DFT results

aluminum nitride (AlN), W substituting for Al, charge +2, spin 1/2, about Cs symmetry, nucleus: Al with 4 N at 1.87 to 1.96 Å, 3.23 Å from the atom with the most spin / PBEsol on HSE06 geometries / ²⁷Al CQ: 6.06 MHz / Voronoi spin population of the atom: 0.015 electrons
corundum (aluminium oxide), Ni substituting for Al, charge -1, spin 1, about C3 symmetry, nucleus: Al with 6 O at 1.89 to 1.94 Å, 2.62 Å from the atom with the most spin / HSE06 / ²⁷Al CQ: 1.35 MHz / asymmetry parameter η: 0.00 / Voronoi spin population of the atom: -0.002 electrons / p-orbital spin population in the atom's PAW sphere: -0.001 electrons